IrCuZnGa in F-43m
functional: r²SCAN
imaginary part of the interband dielectric function at 0.5 eV: 40
imaginary part of the interband dielectric function at 0.75 eV: 39
imaginary part of the interband dielectric function at 1 eV: 23
imaginary part of the interband dielectric function at 1.25 eV: 11
imaginary part of the interband dielectric function at 1.5 eV: 5.8
imaginary part of the interband dielectric function at 2 eV: 7.8

Fe1 Ru1 Sc1 Zr1 in F-43m, #216
functional: r²SCAN
nearest-neighbour Sc–Fe distance: 2.75 angstrom
nearest-neighbour Sc–Ru distance: 2.75 angstrom
nearest-neighbour Zr–Fe distance: 2.75 angstrom

Cu1 Ga4 Pt1 Sr2 in Amm2, #38
functional: r²SCAN
modulus of rigidity: 30.1 GPa
Young's modulus (Y): 77.4 GPa
lateral contraction ratio ν: 0.29
crystal density: 6.96 g/cm3
bulk modulus (K): 58.2 GPa
elastic anisotropy (universal index): 0.81

Ca3Cu3Ga in C2/m
functional: r²SCAN
mean net atomic charge of Ca from Bader analysis: 1.31 e
mean net atomic charge of Cu from Bader analysis: -1.12 e
mean net atomic charge of Ga from Bader analysis: -0.58 e

Au6 Cr1 Pd2 in C2/m, #12
functional: r²SCAN
stiffness matrix element C44: 52.3 GPa
stiffness matrix element C55: 39.7 GPa
stiffness matrix element C66: 52.0 GPa
stiffness matrix element C15: 1.8 GPa
stiffness matrix element C25: 0.7 GPa
stiffness matrix element C35: -0.5 GPa

ScZr3F15 in R-3c
functional: r²SCAN
formation enthalpy: -4.09 eV per atom

ZrNb2Mn3 in P4/mmm
functional: r²SCAN
imaginary part of the interband dielectric function at 3 eV: 16
imaginary part of the interband dielectric function at 5 eV: 11

C2 Ir1 U2 in I4/mmm, #139
functional: r²SCAN
real part ε_1 of the complex permittivity for 633 nm light: 2.6
imaginary permittivity ε″ at 633 nm: 21

Ca1 Cl9 Rb3 Sn2 in P-3m1, #164
functional: r2SCAN+rVV10
energy separation between the two highest valence bands: 2.30 eV

Sc8PSe4S3 in R-3m
functional: r²SCAN
Sc 3d partial density of states at the Fermi level per eV per Sc atom: 0.83
P 3p partial density of states at the Fermi level per eV per P atom: 0.045
Se 4p partial density of states at the Fermi level per eV per Se atom: 0.075
S 3p partial density of states at the Fermi level per eV per S atom: 0.040

P5 Y6 in C2/m, #12
functional: r²SCAN
imaginary part of the interband dielectric function at 0.5 eV: 18
imaginary part of the interband dielectric function at 0.75 eV: 13
imaginary part of the interband dielectric function at 1 eV: 10
imaginary part of the interband dielectric function at 1.25 eV: 6.0
imaginary part of the interband dielectric function at 1.5 eV: 4.1
imaginary part of the interband dielectric function at 2 eV: 8.0

Ca2 Ge3 Pd1 in P6/mmm, #191
functional: r²SCAN
Ge quadrupolar coupling constant C_Q (absolute value): 24.7 MHz
highest NQR transition frequency for Ge: 3.99 MHz

Re1 Ti1 W1 in Cmcm, #63
functional: r²SCAN
bare Drude plasma energy: 5.60 eV
lowest principal unscreened plasma frequency: 4.34 eV
solar absorptance α_s (opaque): 42 %
visible light transmission (VLT) through a 10 nm film: 15 %
width of the hyperbolic region: 0.00 eV
mean imaginary part of the interband dielectric function from 800 to 2500 nm: 25

Co2 Fe1 in P2/m, #10
functional: r²SCAN
mean net atomic charge of Fe from Bader analysis: 0.16 e
mean net atomic charge of Co from Bader analysis: -0.08 e

C1 Fe2 P1 Zr1 in Cmcm, #63
functional: r²SCAN
remark: metallic, and in good metals electrons carry most of the heat
bulk-to-shear modulus ratio: 1.91
compressional wave velocity: 6.51 km s⁻¹
transverse speed of sound: 3.61 km s⁻¹
v_m: 4.02 km s⁻¹
Debye temperature: 522 K
amorphous limit of the lattice thermal conductivity: 1.4 W/mK

F6 Ni1 Pu1 in R-3, #148
functional: r2SCAN+U
F 2p orbital occupancy per atom: 5.5
F 2p-band center vs. VBM (occupied states): -3.12 eV